1. the reaction CCCHCH(O)O* → CHCC* + HCOO* on W(110): RPBE//rev-vdW-DF2 activation energy from the adsorbed reactant 1.04 eV
2. reaction Al(N(CH3)2)2(Cp)* → Al(N(CH3)2)(Cp)* + N(CH3)2* on Al-terminated RuAl(100): r²SCAN+rVV10//rev-vdW-DF2 (remark: the same calculation in rev-vdW-DF2 missed its lab check) activation energy from the adsorbed reactant 0.96 eV, apparent activation barrier, referenced to the gas-phase reactant -2.19 eV
3. reaction Ru(EtCp)(dmpd)* → Ru(cyclo[C(CHCH3)CHCHCHCH])(dmpd)* + H* on Ru(0001) precovered with 7.5 O per nm², 1.59 nm² cell, dmpd: 2,4-dimethylpentadienyl: optB88-vdW//rev-vdW-DF2 (remark: the same calculation in rev-vdW-DF2 missed its lab check on clean surfaces' barriers; the barrier may be too high, as the path starts above the reactants' lowest state) activation energy from the adsorbed reactant 0.99 eV, ETS(covered) − ETS(clean), both relative to the gas phase 0.35 eV
4. decomposition of surface-bound CH₂CHCH₂O to surface-bound CH₂CHCH₂ and oxygen adatom on Cu(111): RPBE//rev-vdW-DF2 activation energy from the adsorbed reactant 0.71 eV
5. the reaction CpH* → (Cp)* + H* on Ni-terminated δ-Ni2Si(100) (axes b < a < c): RPBE//rev-vdW-DF2 activation energy from the adsorbed reactant 1.17 eV, apparent activation barrier, referenced to the gas-phase reactant 0.18 eV
6. Al(C₂H₅)₂I(ads) → Al(C₂H₅)₂(ads) + I(ads) on Al-terminated θ-phase CuAl₂(001): rev-vdW-DF2 (remark: this method missed its lab check; the top lies below the separated reactants or products) activation energy from the adsorbed reactant 0.16 eV, apparent activation barrier, referenced to the gas-phase reactant -1.41 eV
7. SiCl₂N(CH₃)₂* → SiClN(CH₃)₂* + Cl* on Co/Si-terminated CoSi(100): optB88-vdW//rev-vdW-DF2 (remark: the same calculation in rev-vdW-DF2 missed its lab check) activation energy from the adsorbed reactant 0.71 eV
8. *WO₂I₂ → *WO₂I + *I on t-WSi₂(112) (tetragonal phase, Si-terminated): optB88-vdW//rev-vdW-DF2 (remark: the same calculation in rev-vdW-DF2 missed its lab check; the surface itself rearranges; the saddle is mainly another motion than the bond's breaking) activation energy from the adsorbed reactant 0.27 eV
9. decomposition of surface-bound OSiO to surface-bound SiO and oxygen adatom on Ir(111): rev-vdW-DF2 (remark: this method missed its lab check) activation energy from the adsorbed reactant 0.97 eV
10. decomposition of surface-bound COOH to surface-bound CO₂ and hydrogen adatom on Rh(211): r²SCAN+rVV10//rev-vdW-DF2 (remark: the same calculation in rev-vdW-DF2 missed its lab check; the slab's lower magnetic state isn't used) activation energy from the adsorbed reactant 0.88 eV
11. the reaction OSiO* → SiO* + O* on Si-terminated IrSi(011) (axes b < a < c): rev-vdW-DF2 (remark: this method missed its lab check) activation energy from the adsorbed reactant 1.31 eV
12. the reaction C2H5* → CH3CH* + H* on Co(0001): optB88-vdW//rev-vdW-DF2 (remark: the same calculation in rev-vdW-DF2 missed its lab check) activation energy from the adsorbed reactant 0.45 eV